Calculated properties

Within r2SCAN+rVV10//rev-vdW-DF2, the splitting of adsorbed Ta(NH3)Cl4 into adsorbed Ta(NH2)Cl4 and one hydrogen adatom on the nitrogen-terminated (10-11) plane of epsilon-phase TaN (remark: this method puts whole depositions too far uphill; a bond is so stretched that an adsorbate may be little more than its pieces) is found to have a reaction energy at infinite separation of the adsorbed species of -1.14 eV.
the reaction SiH2OH* → SiH2* + OH* on W(110) was studied in rev-vdW-DF2 (remark: not checked against measurements), where its reaction energy at infinite separation of the adsorbed species equals -0.19 eV.
Within rev-vdW-DF2, the Ru(10-11) surface reaction C2(ad) → 2 C(ad) (remark: not checked against measurements) is found to have a reaction energy at infinite separation of the adsorbed species of -1.58 eV.
Within rev-vdW-DF2, the reaction CO* → C* + O* on Rh(111) precovered with 4.0 C per nm² (1.01 nm² cell) (remark: not checked against measurements) is found to have a reaction energy at infinite separation of the adsorbed species of 1.68 eV.
Within ωB97M-V//r2SCAN+rVV10, the ligand transfer F* + GaCl3 → Cl* + GaFCl2, which hands Cl to a top Ga atom (originally bonded to 3 F and 2 O) on β-Ga2O3(010) slab with a fluorinated surface holding 11.6 F per nm² (1.37 nm² cell) (remark: not checked against measurements; the ligand ends on another atom; the surface is metastable, as it has a lower form) is found to have a ΔE (separated reactants → separated products) of -0.01 eV and an E_des of the gaseous product of 1.48 eV.
Within r2SCAN+rVV10, the etch step *AlH + *H → AlH2(g) (the Al is an adatom, and takes H from the terrace) on Al(111) with 0.9 H per nm² on its terrace (1.10 nm² cell) (remark: not checked against measurements; the initial surface has a lower form; the open-shell product is less sure) is found to have a reaction energy to the separated products of 1.85 eV.
Within optB88-vdW//rev-vdW-DF2, bond cleavage in C2H5* yielding CH3* and CH2* on a hexagonal MoSi2(10-11) surface terminated by Si atoms (remark: not checked against measurements) is found to have a reaction energy at infinite separation of the adsorbed species of -0.21 eV.
the H-transfer step from adsorbed CH3CH2OH to the Mo(110) surface, CH3CH2OH* → CH2CH2OH* + H* was studied in r2SCAN+rVV10//rev-vdW-DF2 (remark: not checked against measurements), where its reaction energy at infinite separation of the adsorbed species equals -0.67 eV.
Within optB88-vdW//rev-vdW-DF2, the reaction Ti(CH3CH(CH3)O)3(NH3)* → Ti(CH3CH(CH3)O)2(NH3)* + CH3CH(CH3)O* on N/Ti-terminated TiN(100) (remark: this method puts whole depositions too far uphill) is found to have a reaction energy at infinite separation of the adsorbed species of 0.99 eV.
Within optB88-vdW//rev-vdW-DF2, the reaction Mo((CH3)3CN)2(N(CH3)2)2* → Mo(CH3C(CH2)(CH3)N)((CH3)3CN)(N(CH3)2)2* + H* on Si-terminated Mo3Si(110) (remark: this method puts whole depositions too far uphill) is found to have a reaction energy at infinite separation of the adsorbed species of -0.04 eV.
the reaction AlH(N(CH3)2)2* → Al(N(CH3)2)2* + H* on Al/Sc-terminated Al3Sc(111) was studied in r2SCAN+rVV10//rev-vdW-DF2 (remark: this method puts whole depositions too far uphill), where its reaction energy at infinite separation of the adsorbed species equals -0.19 eV.
Within r2SCAN+rVV10, the reaction Si3H8 → SiH(SiH3)2* + H* on amorphous Al2O3 surface with an OH density of 7.2 nm⁻² (1.11 nm² cell) (remark: not checked against measurements; a product has no bond to the surface, and might desorb; one patch of a glass that a learned potential made; the slab has a lower form) is found to have a ΔE_rxn (separated reactants → adsorbed products, surface annealed) of -0.22 eV.
Within r2SCAN+rVV10, the reaction Ru(tmm)(CO)3 → Ru(tmm)(CO)2* + CO* (Ru(tmm)(CO)3 = tricarbonyl(trimethylenemethane)ruthenium) at a full inhibitor layer of 1-hexyne (bound by BuCCH → C6H9* + ½ H2; 6.1 per nm²), less one molecule per cell, on bare Cu(111) (1.48 nm² cell) (remark: not checked against measurements; the inhibitors move aside, over an unknown barrier) is found to have a ΔE_rxn (separated reactants → adsorbed products) of 0.05 eV.
The reaction O-[C2H6ClSi]* + MoCl5 → O-MoCl4* + [C2H6ClSi]Cl at a full inhibitor layer of dichlorodimethylsilane (bound by SiMe2Cl2 + H* → SiC2H6Cl* + HCl; 2.8 per nm²) on amorphous SiO2 surface with an OH density of 4.1 nm⁻² (1.45 nm² cell) was studied in HSE06-D3(BJ)//r2SCAN+rVV10 (remark: not checked against measurements; one patch of a glass that a learned potential made; the slab has a lower form), where its ΔE_rxn (separated reactants → adsorbed products) equals -0.43 eV and its reaction energy between isolated reactants and isolated products equals 0.08 eV.
Within rev-vdW-DF2, the elementary step *BN → *B + *N on the Ni/Si-terminated (111) surface of NiSi (remark: not checked against measurements) is found to have a reaction energy at infinite separation of the adsorbed species of 0.40 eV.
the reaction Ti(CH3CH(CH3)O)3* → Ti(CH3CH(CH3)O)2* + CH3CH(CH3)O* on Si-terminated C49-TiSi2(021) (axes a < c < b) was studied in rev-vdW-DF2 (remark: this method puts whole depositions too far uphill; the surface itself rearranges), where its reaction energy at infinite separation of the adsorbed species equals -0.58 eV.